crystal & space group & system & method & remark & result \\
\hline
Sc2Mo4Si5 & Ibam & - & r2SCAN & - & elastic stiffness C11 375 GPa; elastic stiffness C12 135 GPa; elastic stiffness C13 78.7 GPa; elastic stiffness C22 369 GPa; elastic stiffness C23 98.0 GPa; elastic stiffness C33 355 GPa \\
RhP$_3$O$_9$ & Cc & - & r2SCAN & - & volume per atom 12.2 Å3/atom \\
Cr$_2$PdAg$_2$O$_6$ & C2/m & - & r2SCAN+U & - & hole mass along the a-axis 2.0 m0; hole effective mass along the b axis 3.2 m0; effective hole mass along the ab-plane normal 7.6 m0 \\
SrTeCl$_6$ & R$\bar{3}$ & - & r2SCAN+rVV10 & - & density of states effective mass for electrons 3.2 m0; effective density of states for electrons at room temperature 1.4e+20 per cm³; spacing of the two lowest CBs 0.17 eV; effective mass of holes 5.4 m0; m$_h$* (DOS) 12 m0; effective valence band density of states (300 K) 1e+21 per cm³ \\
CrAuSe$_4$ & P2/m & - & r2SCAN & - & effective mass of electrons 0.55 m0 \\
Y3CoSn3 & C2/m & - & r2SCAN & metallic, and in good metals electrons carry most of the heat & B/G ratio 1.76; longitudinal wave velocity 4.45 km/s; shear sound velocity 2.53 km/s; mean sound velocity v$_m$ 2.81 km/s; Debye temperature θ$_D$ 288 K; κ$_L$,min 0.62 W m⁻¹ K⁻¹ \\
Y$_3$C$_2$Sb & P6$_3$/mmc & 121Sb Mössbauer spectrum & r2SCAN & - & Sb isomer shift relative to InSb -1.19 mm/s; antimony nuclear quadrupole coupling e²Qq 19.75 mm/s; main component V$_{zz}$ of the EFG tensor at Sb -45.0 ×10²¹ V/m²; η of the EFG at Sb 0.00 \\
Rh$_3$Te$_2$ & P2$_1$/m & - & r2SCAN & - & ΔH$_f$ -0.31 eV per atom \\
C$_{10}$H$_{10}$AuCl$_5$N$_2$ & Ibam & - & r2SCAN+rVV10 & - & volume per atom 12.7 Å3/atom \\
Tl2AcPu3O12 & C2/m & - & r2SCAN+U & - & total spin magnetization with SOC 0.97 μB per formula unit \\
TaMnSi & P-62m & - & r2SCAN & - & logarithmic volume derivative of the magnetic moment 2.38; bulk modulus of elasticity 170 GPa \\
RuAcO$_4$Cl & C2/m & - & r2SCAN & - & magnitude of the spin contribution to the ruthenium magnetic moment in the presence of SOC 0.76 μ_B; magnitude of the spin contribution to the oxygen magnetic moment in the presence of SOC 0.17 μ_B \\
BaSrAu3 & Cmcm & - & r2SCAN & - & absorption cross section per particle volume (C$_{abs}$/V) for a small sphere immersed in water, 400 to 700 nm 26 μm²/μm³; absorption cross section per particle volume (C$_{abs}$/V) for a small sphere immersed in water, 700 to 1350 nm 10 μm²/μm³ \\
ZrSr$_6$O$_8$ & Fm$\bar{3}$m & - & HSE06 & - & computed electronic band gap 5.30 eV \\
Cs$_3$TeF$_8$ & I$\bar{4}$2m & - & r2SCAN & - & main component V$_{zz}$ of the EFG tensor at Te -3.05 ×10²¹ V/m²; η of the EFG at Te 0.00 \\
Co$_2$CuF$_9$ & C2 & - & r2SCAN+U & - & main component V$_{zz}$ of the EFG tensor at Cu -2.34 ×10²¹ V/m²; η of the EFG at Cu 0.05; abs(C$_Q$) for Cu 12.4 MHz; highest zero-field quadrupole resonance frequency of the Cu nuclei 6.22 MHz; main component V$_{zz}$ of the EFG tensor at Co 19.7 ×10²¹ V/m²; η of the EFG at Co 0.17 \\
ScAcNa$_2$Te$_4$ & P2/m & - & r2SCAN+rVV10 & - & volume per atom 32.6 Å3/atom \\
Co$_7$Cr & P$\bar{6}$m2 & - & r2SCAN & - & number of electrons in occupied 3d states per Cr atom 5.0; chromium 3d band centre (filled states only, Fermi level at zero) -3.03 eV; number of electrons in occupied 3d states per Co atom 7.8; cobalt 3d band centre (filled states only, Fermi level at zero) -2.68 eV \\
InMo3Se3 & P63/m & - & r2SCAN+rVV10 & - & interband ε$_2$ at 3 eV 17; interband ε$_2$ at 5 eV 15 \\
Al$_4$CuNi$_5$ & P4/mmm & - & r2SCAN & - & Re ε$_r$ at 633 nm wavelength -5.0; optical dielectric constant (imaginary part, 633 nm) 11 \\
Fe$_2$CoTlCl$_8$ & P$\bar{1}$ & - & r2SCAN+U+rVV10 & - & Tl 6s projected DOS at the Fermi level (states/eV per Tl atom) 0.018; Tl 6p projected DOS at the Fermi level (states/eV per Tl atom) 0.032; Co 3d projected DOS at the Fermi level (states/eV per Co atom) 0.036; Fe 3d projected DOS at the Fermi level (states/eV per Fe atom) 2.92; Cl 3p projected DOS at the Fermi level (states/eV per Cl atom) 0.21 \\
CaYCu2 & Fm-3m & - & r2SCAN & - & absorption cross section per particle volume (C$_{abs}$/V) for a small sphere immersed in water, 400 to 700 nm 34 μm²/μm³; absorption cross section per particle volume (C$_{abs}$/V) for a small sphere immersed in water, 700 to 1350 nm 8.1 μm²/μm³ \\
TaTi$_3$N$_2$ & Cmcm & - & r2SCAN & - & reflectance at 450 nm 50 %; reflectance at 550 nm 51 %; reflectance at 633 nm 53 %; reflectance at 650 nm 53 % \\
TbFeGe2 & P21/m & - & r2SCAN & metallic, and in good metals electrons carry most of the heat & B/G ratio 2.21; longitudinal wave velocity 4.31 km/s; shear sound velocity 2.29 km/s; mean sound velocity v$_m$ 2.56 km/s; Debye temperature θ$_D$ 289 K; κ$_L$,min 0.71 W m⁻¹ K⁻¹ \\
FrNdS$_2$O$_8$ & P$\bar{3}$ & - & r2SCAN & - & volume per atom 19.3 Å3/atom \\
Ga$_{12}$Pt$_6$Ca & R$\bar{3}$m & - & r2SCAN & - & Ca 3d projected DOS at the Fermi level (states/eV per Ca atom) 0.085; Pt 5d projected DOS at the Fermi level (states/eV per Pt atom) 0.11; Ga 4s projected DOS at the Fermi level (states/eV per Ga atom) 0.045; Ga 4p projected DOS at the Fermi level (states/eV per Ga atom) 0.14 \\
C$_{16}$H$_{39}$NaO$_6$Si$_3$ & R3 & - & r2SCAN + spin-orbit coupling & - & spin splitting of the valence band 0.00 meV; spin splitting of the conduction band 0.00 meV \\
La3Ga8Al3 & Immm & - & r2SCAN & - & unscreened Drude plasma energy 3.88 eV; lowest of the three principal unscreened plasma energies 3.47 eV; energy of the lowest plasmon mode 13.71 eV; Q$_{LSP}$ (−ε′/ε″) at 633 nm 0.33; percentage of solar radiation absorbed by an opaque slab 32 %; T$_{vis}$ of a 10 nm film 16 % \\
CuLu$_2$B$_4$O$_{10}$ & P2$_1$/c & - & r2SCAN & - & bulk modulus K 208 GPa \\
ScAgCaF$_6$ & P4$_2$nm & - & r2SCAN & - & effective mass of electrons 0.69 m0 \\
IrTe$_5$ & C2/m & - & r2SCAN+rVV10 & - & N(E$_F$) with SOC 0.48 per eV per atom \\
Zr$_2$HfC$_2$ & C2/c & - & r2SCAN & - & absorption cross section per particle volume (C$_{abs}$/V) for a small sphere immersed in water, 400 to 700 nm 16 μm²/μm³; absorption cross section per particle volume (C$_{abs}$/V) for a small sphere immersed in water, 700 to 1350 nm 7.4 μm²/μm³ \\